{"compound": "YScTi2O6", "space_group": "P21/c", "method": "MACE-MPA-0 (machine-learned potential)", "remark": "without LO-TO splitting", "top zone-centre optical mode [cm⁻¹]": 582}
{"compound": "ThCN", "space_group": "C2/m", "method": "DFT-PBEsol", "remark": "without LO-TO splitting", "top zone-centre optical mode [cm⁻¹]": 1840}
{"compound": "ordered W0.5Mo0.5O3", "space_group": "Cmm2", "method": "SevenNet-l3i5 (machine-learned potential)", "remark": "without LO-TO splitting", "top zone-centre optical mode [cm⁻¹]": 965}
{"compound": "Mg4SnSiO8", "space_group": "F-43m", "method": "SevenNet-0 (machine-learned potential)", "remark": "without LO-TO splitting", "top zone-centre optical mode [cm⁻¹]": 746}